DFT-r2SCAN gives monoclinic Co3GeSb5 (P2/m, #10) a Drude plasma frequency of 2.48 eV, a root-mean-square Fermi velocity of 6.39 ×10⁵ m/s, a ρ0 × λ of 52.9 ×10⁻¹⁶ Ω m², a min. plasma freq. of 0.83 eV, a ħω_p (max) of 3.91 eV and a figure of merit ρλ along the optimal transport axis of 21.7 ×10⁻¹⁶ Ω m².

DFT-HSE06 predicts that rhombohedral ordered Mg0.5Cd0.5Po (R3m, #160) has a calculated Eg of 0.88 eV.

DFT-r2SCAN gives tetragonal CFeLa2Zn (P4/mmm, #123) an interband contribution to ε2 at 3 eV of 8.4 and an interband contribution to ε2 at 5 eV of 6.3.

DFT-r2SCAN predicts that tetragonal AgCaCuSn2 (I-4m2, #119) has a Drude plasma frequency of 5.64 eV, a root-mean-square Fermi velocity of 9.30 ×10⁵ m/s, a ρ0 × λ of 14.7 ×10⁻¹⁶ Ω m², a min. plasma freq. of 5.12 eV, a ħω_p (max) of 6.56 eV and a figure of merit ρλ along the optimal transport axis of 11.0 ×10⁻¹⁶ Ω m².